[PBEsol] monoclinic ScGaO₃ [#12]: static dielectric constant κ = 13
[r²SCAN] monoclinic CuAl₃ [#12], (010) facet, film thickness 6.9 Å (remark: doubtful): density of states within about 0.2 eV of the Fermi energy = 0.381 states/eV per atom
[PBEsol] AsP, neutral antisite arsenic on the phosphorus sublattice (AsP) (site 3 of 3) in a sheet, 36-atom simulation cell: ionization potential (IP) = 4.5 eV
[rev-vdW-DF2] tetragonal PbSnO₂ [#129], isolated sheet, 4-layer-thick film: cleavage energy = 0.4 J/m²
[PBE] MoNbS4, sheet (remark: doubtful): density of states within about 0.4 eV of the Fermi energy = 0.456 states/eV per atom
[PBEsol] B1 muriate of potash, (001) facet, film thickness 9.4 Å: average nearest-neighbor distance = 3.100 Å, distance between the top and bottom atomic planes of the slab = 6.245 Å, minimum interatomic distance = 3.088 Å
[PBEsol] cubic Mn₂IrGe [#216], antimony-on-germanium substitution (SbGe), 12.5% Sb-doped (remark: doubtful): lattice parameter a = 5.889 Å, mean dopant-site bond length (CN = 8) = 2.620 Å, relative change in mean atomic volume = 1.807 %
[PET-OMat-S (machine-learned potential)] trigonal NiCu₂Al₃ [#164], (101̄0) facet, film thickness 3.6 Å: γ_surf = 1.5 J/m²
[r²SCAN] rhombohedral In₂CS [#160], (112̄0) facet, film thickness 5.8 Å: CBM depth below vacuum = 4.3 eV
[PBE] PbSi3Ge4 [Amm2], In substituting for Pb, 1 in 4: lattice parameter a = 4.036 Å, length of lattice vector b = 8.243 Å, unit-cell edge length c = 11.68 Å, mean dopant-site bond length (CN = 4) = 2.587 Å, relative change in mean atomic volume = -0.718 %
[r²SCAN] KO₃Cl, (010) surface slab, ≈8 Å thick, O → S substitution at the outermost O sites: ionization potential (IP) = 6.4 eV
[PBEsol] orthorhombic lead sulphite [#62], (001) facet, film thickness 10.2 Å: γ_surf = 0.3 J/m²